formula; symmetry; case; theory; remark; magnetization M [μ_B/atom]; measured
MnO2SSeSr2Zn; P3m1; (2,2) superlattice; r2SCAN; -; 0.62; -
GeHoTi; P4/nmm; -; PBEsol; -; 1.20; -
L12 MnNi3; Pm-3m; -; PBEsol; -; 1.13; saturation moment per atom = 1.015 μB (ordered, annealed 3 weeks at 470 C, extrapolated to infinite field and 0 K, specific magnetization)
AmI6La; P-3; (2,2) superlattice; HSE06; -; 0.75; -
PuSn2; P6/mmm; -; vdW-DF-cx; -; 1.93; -
TaNbMn2Ni4; P4/mmm; 1 + 1 superlattice; WC; -; 0.61; -
AuPdTa5V; Pmm2; (1,1) superlattice; r2SCAN; -; 0.20; -
B3C2Gd2; Cmmm; -; PBEsol+SOC; -; 2.01; -
As4MnRu; P2/m; -; PBEsol; -; 0.17; -
BaEuGeSi3Zn4; Cm; (2,2) superlattice; r2SCAN; -; 0.69; -
TiCo; Pm-3m; -; WC; doubtful; 0.39; -
S4VZn2; I-4; -; PBEsol; -; 0.14; -
Ni2Pt2Ti; P2/c; (2,2) superlattice; r2SCAN+rVV10; -; 0.27; -
Bi2Fe2NSr2; C2/m; -; LDA; not the ground state; 0.00; -
CoRhRu; Pmm2; -; r2SCAN; -; 0.82; -
Pd2Pt2NiCu3; P4mm; 1 + 1 superlattice; LDA; -; 0.16; -
TiWSi2O8; Imm2; 1 + 1 superlattice; PBEsol; -; 0.03; -
CN2Ti3Zr3; P31m; (1,1) superlattice; HISS; doubtful; 0.29; -
iron(II) chloride; -; sheet, bilayer, parallel stacking, Cl above subsurface Cl; HSEsol; -; 1.33; -
MoO4Sn; I41md; -; r2SCAN; -; 0.33; -
Zr2Mn2Co2SnPb; Pmn21; 2 + 2 superlattice; r2SCAN+rVV10; doubtful: the cells may be in different spin or electronic states, so their differences needn't come from the stated change; 1.13; -
SrCaIr2O6; C2/m; 2 + 2 superlattice; HSEsol; -; 0.20; -
CoPd6Zn; P-6m2; (1,1) superlattice; AM05; -; 0.39; -
Co2CuSn; P4/mmm; -; BLYP; -; 0.30; -
Co2Os3Ru3Sc4; R-3m; (1,1) superlattice; r2SCAN; -; 0.17; -
MoSe2Te2V; P3m1; -; r2SCAN+rVV10; -; 0.17; -
Te4VZr; P-3m1; (1,1) superlattice; rev-vdW-DF2; -; 0.20; -
FeCoNi2; Pmm2; -; LDA (VWN); -; 1.35; -
MoCo4Pt; F-43m; -; MVS; doubtful; 1.04; -
Fe2MnPt; P-6m2; -; optB88-vdW; -; 2.26; -
L21 Co2FeGa; -; -; r2SCAN; -; 1.29; saturation moment per atom = 1.29 μB
Al2MnPd; P4/mmm; -; PBEsol; -; 0.50; -